DFT results

## Co₇Pt (Fm3̄m)
GGA-PBEsol results
density of states within about 0.2 eV of the Fermi level: 1.161 states/eV per atom
spin polarisation near the Fermi level: -73.49 %
largest spin moment on one atom: 1.814 μB